Nb2Pt3SSe9 (P3m1), on the lattice of V2Pt3SSe9 by PBE+D3(BJ) => mean NN distance 2.533 angstrom, mean distance d_avg of the 6 nearest atoms from the Nb site 2.602 angstrom